At the r2SCAN+rVV10 level, F-43m BeTe(110) on Pnnm InS(010) shows an ideal work of separation (W_sep) of 0.92 J m⁻², a shortest nearest-neighbor distance across the interface of 2.02 Å and an interfacial dipole of -0.98 eV. At the r2SCAN+rVV10 level, NaCl-type KH(100) covered by L21 Co2FeSi(100) (remark: this method failed a lab check: work of separation) shows an ideal work of separation (W_sep) of 0.90 J m⁻². At the r2SCAN+rVV10 level, Au(111) in contact with Al2O3(11−20) (corundum type) (remark: this method failed a lab check: a work of adhesion's change between two substrates) shows a separation work of 0.67 J m⁻², a work of adhesion (limited to the metal's work of cohesion) of 0.67 J m⁻² and a Young's contact angle of 117 deg. Experimentally, Au on Al2O3 has a work of adhesion of 0.53 J/m² (polycrystal, solid metal, sintered at 1000 C in air). According to r2SCAN+rVV10 with HSE06 band edges, Ni(111) in contact with wolframite-structured InTaO4(−111) has an n-type Schottky barrier height of 2.06 eV.